Calculations on the (100) surface of GeSiC in I-4m2 (8.3 Å film) with PBEsol yield a work function φ of 4.6 eV.
With PET-OMAD-S (machine-learned potential), we obtain for the (010) surface of BaRh2In5 in Immm (19.5 Å film) a γ_surf of 0.9 J m-2.
Calculations on Ru2Rh2Co5Pt in C2/m with PBEsol+DMFT yield a largest lasting magnetic moment of any d shell in the paramagnetic regime of 0.939 μB, a largest instantaneous d-shell moment m_inst of 1.695 μB and an effective mass enhancement of 1.910.
With MS-PBEl, we obtain for Zn_Mg^{0} (12-fold site) in Mg2ScZn in P4mm (32-atom cell) a density of states within about 0.4 eV of the Fermi energy of 0.648 states/eV per atom.
Calculations on Al substituting for Fe (site 1 of 4) in Fe2Co3 in P3m1 (25% Al) with MS-PBEl yield a density of states within about 0.4 eV of the Fermi energy of 0.990 states/eV per atom, a spin polarization ratio near the Fermi energy of -51.05 %, a net spin magnetisation per cell of 16.9 μB and a maximum spin magnetic moment on a single atom of 2.519 μB.
With PET-OMat-S (machine-learned potential), we obtain for CoPtIr2Ge2Si6 in Pm a bulk modulus B0 of 150 GPa.
With HSE06, we obtain for a (11-20) slab of Hf2N4TiV in R-3m (7.7 Å film) (remark: doubtful) a work function φ of 3.1 eV.
With HSE06, we obtain for B_Sn (site 1 of 2) in tin(IV) sulfide in R-3m (1 in 12) a theoretical width of the largest electronic gap close to EF of 1.296 eV, a theoretical energy gap between occupied and unoccupied states of 1.296 eV, a net spin magnetisation per cell of 1 μB and a maximum spin magnetic moment on a single atom of 0.400 μB. When undoped SnS2 (CdI2 type, P-3m1) is measured, the band gap is 2.21 eV (single crystal, 300 K, indirect, allowed transitions, optical absorption).